| compound | system | method | isotropic ¹⁴N hyperfine coupling a [MHz] | axial ¹⁴N hyperfine coupling b (A∥ = a + 2b) [MHz] | quadrupole coupling eQVzz/h of ¹⁴N [MHz] | net spin on the atom (in its Voronoi cell) [electrons] |
|---|---|---|---|---|---|---|
| AlN | vacancy–boron defect pair (VAl–BAl), charge -1, spin 1, about C1 symmetry, nucleus: N with 1 B at 1.59 Å and 2 Al at 1.94 to 1.95 Å, with the most spin | DD-PBE0 on HSE06 geometries | 15.0 | 19.0 | 4.54 | 0.811 |